Calculated properties

Crystal, Symmetry, Functional, Result
monoclinic MnCdRbCl5, C2/c, r²SCAN+U+rVV10, electron effective mass along a direction 11° from [001] 0.47 m_0; electron effective mass along the b axis 0.66 m_0; effective electron mass at 11° to the a* axis 0.70 m_0
monoclinic MnPbKCl5, C2/c, r²SCAN+U+rVV10, electron effective mass along a direction 16° from the reciprocal axis c* 2.2 m_0; electron effective mass along a direction 16° from [100] 4.0 m_0; electron effective mass along the b axis 5.5 m_0
Cs2PaI5Br, I4mm, r²SCAN+rVV10, in-plane (ab) electron effective mass 22 m_0; electron m* (∥ c) 12 m_0
triclinic C7H5Cl2N3, P-1, r²SCAN+rVV10, electron effective mass along a direction 2° from [100] 3.1 m_0; effective electron mass along a direction 14° from [010] 38 m_0; electron effective mass along a direction 13° from the reciprocal axis c* 48 m_0
monoclinic MoKO3F, P21/m, r2SCAN meta-GGA, electron effective mass along the b axis 1.2 m_0; electron effective mass along [101] 22 m_0
LaSc(AsO4)2, P-3m1, r2SCAN meta-GGA, in-plane (ab) electron effective mass 0.94 m_0; electron m* (∥ c) 7.0 m_0
trigonal MnSr3Si2O8, P-3m1, r²SCAN+U, in-plane (ab) electron effective mass 0.44 m_0; electron m* (∥ c) 0.48 m_0
Fr2CrSe2, Ibam, r²SCAN+rVV10, electron m* (∥ c) 3.4 m_0; me* along a 14 m_0
rhombohedral HgLi3Na3Cl8, R-3m, r2SCAN meta-GGA, in-plane (ab) electron effective mass 0.55 m_0; electron m* (∥ c) 0.74 m_0
monoclinic PuMg3N4, P2/c, r2SCAN meta-GGA, electron effective mass along a direction 8° from the reciprocal axis c* 0.73 m_0; electron effective mass along a direction 8° from [100] 5.0 m_0
triclinic TcReS4, P-1, r²SCAN+rVV10, effective electron mass at 18° to the [1−11] direction 0.64 m_0; effective electron mass at 25° to the a* axis 1.1 m_0; effective electron mass at 20° to the [111] direction 5.7 m_0
trigonal NiBiRbBr6, P312, r²SCAN+U+rVV10, in-plane (ab) electron effective mass 13 m_0; electron m* (∥ c) 10 m_0
orthorhombic Ag5YTe4, Immm, r²SCAN+rVV10, me* along a 0.049 m_0; electron effective mass along the b axis 0.13 m_0; electron m* (∥ c) 0.14 m_0
monoclinic YNaSiS4, P21, r2SCAN meta-GGA, electron effective mass along the b axis 0.99 m_0; electron effective mass along a direction 10° from [100] 1.3 m_0; electron effective mass along a direction 10° from the reciprocal axis c* 6.2 m_0
monoclinic PdC6N2H18Cl2, C2/m, r²SCAN+rVV10, electron effective mass along the b axis 0.45 m_0; electron effective mass along a direction 9° from [100] 2.0 m_0; electron effective mass along a direction 9° from the reciprocal axis c* 18 m_0
rhombohedral Zn4CdSe5, R3m, r2SCAN meta-GGA, in-plane (ab) electron effective mass 0.13 m_0; electron m* (∥ c) 0.13 m_0